Simulation summary

- Ge(GeH₃)₃-GeH₃/H2O etch reaction (germanium cluster model, Ge-Ge bond breaking, H₃PO₄-assisted, aqueous), explicit solvation by 3 extra waters, 1 molar etchant, direct channel, not via an adduct: r2SCAN-D4/SMD//B3LYP-D4 (remark: this method missed its lab check; the change with temperature is unreliable; ωB97M-V's barriers for Ge and SiGe are far above those from measured etch rates) decadic logarithm of the Eyring–Polanyi rate per bond in s⁻¹ at 80 °C with etchant at 1 mol dm⁻³ -15.6, decadic logarithm of the Eyring–Polanyi rate per bond in s⁻¹ at 160 °C with etchant at 1 mol dm⁻³ -12.1
- c-indium oxide, Rh(In), In sublattice position coordinated by 6 O atoms, mean separation 2.18 Å, total spin magnetization 2 μB (charge state +2), 1 μB (charge state +1): r2SCAN + one-dimensional multiphonon theory with HSE06 coupling (remark: the carrier changes its orbital on the way; from an extrapolated curve; other routes probably dominate; such values missed their lab check badly, and real capture can be far faster) direct nonradiative multiphonon electron capture cross section at T = 300 K, initial charge state +2 7.7e-19 cm²
- (2×2) phase of fcc-site O on Ir(111) at 1/4 ML coverage, F atom (bonded to S; F-S 1.65 Å; one of 2 alike) of intact adsorbed SF4, adsorbed at an areal density of 0.98/nm²: PBEsol ΔSCF on r2SCAN+rVV10 geometries (remark: not checked against measurements; at best metastable, as a reacted form is lower) ΔEB(F 1s) + Φ(adsorbate-free surface), relative to gaseous SF₄ F bonded to S at 1.66 Å -2.29 eV
- bare rutile TiO₂(110), ordered monolayer of the phosphonic acid C4H11O3P (R-PO(OH)2 → RPO3H* + H*, R = butyl, H* on a surface anion), grafting density 3.49 molecules/nm², 2 per simulation cell: BEEF-vdW on rev-vdW-DF2 geometries (remark: not checked against measurements; sensitive to the slab's thickness; protons moved, so the layer isn't quite the equation's product) average reaction energy per adsorbate (uncoated surface and gas as reference, negative = favourable) -1.90 eV
- the gas-phase addition MoO2(acac)2 + CH3OH → MoO(CH3O)(acac)2(OH), acac: acetylacetonate: ωB97X-D3(BJ) entropy of activation at 298 K and 1 bar (singlet pathway, from separated reactants) -178.6 J/(mol K), zero-point energy of the singlet transition state relative to the separated reactants -4.1 kJ/mol
- bulk LiF (Fm-3m), etch reaction LiF(s) + 2 THF(g) → LiF(THF)2(g): RPBE//r2SCAN+rVV10 (remark: only r2SCAN+rVV10 has a lab check's verdict) overall ΔE per removed atom 1.23 eV
- gas-phase dissociation GaMe(OSiMe3) → Ga(OSiMe3) + CH3: CCSD(T)//ωB97X-D3(BJ) (remark: not checked against measurements) BDE(0 K) 0.75 eV
- amorphous GaZnO_x (Ga/Zn = 1/5), Ga atom (bonded to 4 O; 3.08 Å from the defect) at an O vacancy (charge +2; the missing O was bonded to 1 Ga and 3 Zn; nearest metals Zn at 2.2 Å, Zn at 2.4 Å, Zn at 2.8 Å, Ga at 2.9 Å and Ga at 3.1 Å): r2SCAN (remark: not checked against measurements; a learned potential made the glass; includes a lasting rearrangement of the glass; without the cell's charged background, about 0.2 eV higher per unit of positive charge; with the core hole its sign may differ) ΔEB(Ga 1s, initial state) with respect to the pristine-film Ga average 0.38 eV, Ga 1s binding energy shift without final-state effects, relative to the same atom in the absence of the defect 0.05 eV
- water-induced splitting of the Si–N linkage of Si(NH₂)₃-NH₂ (a molecular model of silicon nitride) in aqueous media, no added explicit water, 1 mol L⁻¹ etchant, associative reaction path: ωB97M-V/C-PCM//B3LYP-D4 (remark: this method missed its lab check; the change with temperature is unreliable; ωB97M-V's Si-N barriers are far below those from measured etch rates) log10(k_Eyring/s⁻¹) per bond at 80 °C in pure water -3.9, log10(k_Eyring/s⁻¹) per bond at 160 °C in pure water -1.5
- amorphous In-Ga-Zn oxide (In:Ga:Zn = 2:3:1), O atom (neighbours Ga at 1.83 Å (which has 4 O), In at 2.07 Å (6 O), In at 2.19 Å (5 O)), defect-free, quenched sample 6: LAK ΔSCF on r2SCAN geometries (remark: not checked against measurements; a learned potential made the glass) O 1s core-level shift (CLS) from the mean O binding energy in the pristine film -0.02 eV
- ordered GeSe₀.₇₅S₀.₂₅ (P1̄, no. 2), P(S), chemically ordered alloy, elemental reservoirs (Δμi = 0 for all species): r2SCAN+rVV10 with HSE06 band edges (remark: not checked against measurements) midgap formation energy 0.90 eV, lowest-formation-energy charge state at midgap -1 e
- the gas-phase reaction Zr(tBu)(OMe)3 → Zr(OMe)3 + tBu: a collision-limit estimate on PBE0-D3(BJ) (remark: not checked against measurements) log10 of an upper bound on the high-pressure rate constant in s⁻¹ at 300 °C -1.2, log10 of an upper bound on the high-pressure rate constant in s⁻¹ at 400 °C 2.0
- the reaction CH3NH* → CH2NH* + H* on Al/Cu-terminated θ-CuAl2(101): harmonic transition-state theory on optB88-vdW//rev-vdW-DF2 (remark: the same calculation in rev-vdW-DF2 missed its lab check on barriers) log10 kf(200 °C) in s⁻¹ -0.9, log10 kf(300 °C) in s⁻¹ 1.5, log10 kf(400 °C) in s⁻¹ 3.2, log10(k_rev/s⁻¹) at 300 °C, per site at unit coverages 5.6
- heterobilayer with ZrS₂ on top of polar CuInP₂Se₆, √3×√3 on 1×1, 30° twist, polar layer lattice-matched by strain, its polarization P directed toward ZrS₂, contact at its Cu-side surface: HSE06 on r2SCAN+rVV10 geometries (remark: not checked against measurements) calculated band gap 0.98 eV
- amorphous Ga2O3, Ga atom (bonded to 5 O; 3.34 Å from the defect) at interstitial H (charge +1; as a hydroxyl; nearest metals Ga at 2.3 Å, Ga at 2.4 Å, Ga at 2.7 Å, Ga at 2.7 Å and Ga at 3.0 Å): HSE06 on r2SCAN geometries (remark: such values missed their lab check; a learned potential made the glass) nuclear quadrupole coupling constant C_Q of ⁷¹Ga -6.5 MHz
- TiN(111) with a complete NH monolayer at the would-be N positions, N atom (in C4H13N2Si; bonded to 2 C and Si; accepting an H bond from N; one of 2 alike) of the adsorbed product of the step N-H* + SiH(NMe2)3 → N-SiH(NMe2)2* + HNMe2, adsorbed at an areal density of 1.08/nm²: r2SCAN ΔSCF on r2SCAN+rVV10 geometries (remark: not checked against measurements; an idealized termination; the product may have lower forms; the hole is probably overscreened in this small cell) chemical shift ΔEb of the N 1s core level, vacuum-referenced by adding the adsorbate-free surface's work function, relative to N bound to 2 C and Si in an isolated HSi(NMe2)3 molecule -1.75 eV, final-state (screening) part of the N 1s shift (relative to N bonded to 2 C and Si in gaseous SiH(NMe2)3, after adding the adsorbate-free surface's work function) -1.37 eV
- (Ca, Hf)-codoped w-AlN with Ca on 16.7% and Hf on 16.7% of cation sites, film orientation (0001), biaxial strain -3%, one Al₃₂Ca₈Hf₈N₄₈ SQS, switching path: uniform, via layered hexagonal: r2SCAN+rVV10 mean anion displacement between the two polarization states, relative to the cations 1.293 Å, effective anion charge averaged over the switching path -2.93 e
- bare ruthenium (0001) substrate, band of the symmetric C-H stretch of CH2 bonded to C and three Ru (one mode per cell) at the reacting site before the step Et* → CH2=CH2* + H* (earlier: Et is adsorbed alone), computational cell 1.0 nm² in area: PBEsol (remark: not checked against measurements) IR band intensity per simulation cell (electric field along the surface normal) 3.6 km/mol
- Pt2Si (I4/mmm), in tension along [001], other stresses relaxed: r2SCAN length of the most stretched Pt–Pt bond at 12.5% tensile strain 3.352 Å, length of the most stretched Pt–Pt bond at 15% tensile strain 3.426 Å
- bixbyite-structured Y₂O₃ (111) surface without adsorbates, etch step CH2F2(g) → CH2F (on 1 O and 1 Y) + F (on 3 Y) (CH2F2 breaking its C-F bond), simulation box with 1.94 nm² in-plane area: r2SCAN+rVV10 energy of the highest occupied state of the initial slab, referenced to vacuum -5.72 eV, vacuum-aligned LUMO level of the starting slab -2.22 eV, Δμz per cell (TS − initial surface, z pointing out of the surface) 0.31 e Å
- polar orthorhombic (Pca21) HfO2 with Al on 3.12% of the cation sites and P on 3.12% of the cation sites, stress-free, one quasi-random Hf30AlPO64 cell, uniform polarization reversal with the polar and spacer layers swapping roles: r2SCAN+rVV10 (remark: a more distorted form of the stress-free polar phase is lower; another path to the same state is lower) volume per cation at the transition state 35.52 Å^3, calculated band gap (at the transition state) 4.85 eV
- the reaction SiH2I2* → SiH2I* + I* on Si-terminated NbSi2(10-12) precovered with 3.9 N(CH3)2 per nm², 1.53 nm² cell: r2SCAN+rVV10//rev-vdW-DF2 (remark: not checked against measurements; an adsorbed state may be short-lived; it may split as it lands; the layer rearranges into a higher form than its reference, and a lower one may exist) ΔE of reaction with adsorbates at infinite separation -1.13 eV
- CH₃C(O)CHCCH₂ on η2-CuAl(001) with mixed Al/Cu termination (cell axes ordered b < c < a): RPBE//rev-vdW-DF2 (remark: the same calculation in rev-vdW-DF2 missed its lab check) ΔE_ads (negative for stable adsorption) -2.09 eV, E_f [CH₄(g)/H₂O(g)/H₂(g) reference] 5.66 eV
- bare (101̄0) face of GaN, In atom (bonded to 3 C, and to N of the surface) of intact adsorbed InMe3, adsorbed at an areal density of 1.01/nm²: r2SCAN ΔSCF on r2SCAN+rVV10 geometries (remark: not checked against measurements; at best metastable, as a reacted form is lower) In 3d5/2 BE shift (ref. In with 3 C neighbors in InMe3 gas) -1.84 eV, initial-state contribution to the In 3d5/2 core-level shift relative to In bonded to 3 C in gaseous InMe3 -0.18 eV, indium 3d5/2 core-level shift, final-state component, relative to In bonded to 3 C in gaseous trimethylindium (TMIn) -1.66 eV